Pu$_{4}$O$_{4}$ICl$_{3}$ (I4mm) by DFT (PBEsol) -> magnetization M 1.7 μ_B/atom
MnPtRhPd$_{6}$ (Cm) by DFT-LDA (remark: not the ground state) -> magnetization M 0.5 μ_B/atom
Cs$_{4}$RuO$_{4}$ (100) (I4/m), 12.8 Å thick film by DFT (PBEsol) (remark: not the ground state) -> magnetization M 0.2 μ_B/atom
Ca$_{3}$Zn$_{5}$Ru$_{2}$O$_{12}$ (R32) by v2-sregTM -> magnetization M 0.2 μ_B/atom
CePdIn$_{4}$ (Cmcm) by HSE06 hybrid DFT -> magnetization M 0.2 μ_B/atom
CoIr$_{2}$Ni$_{3}$GeSi$_{5}$ (Pmm2) by DFT (PBEsol) -> magnetization M 0.0 μ_B/atom
NbFeNi2 (I4/mmm), (100) surface, 3.6 Å film by DFT (PBEsol) -> magnetization M 0.4 μ_B/atom
Hf2VS2Se4 (Cm) by r2SCAN+D3(BJ) -> magnetization M 0.1 μ_B/atom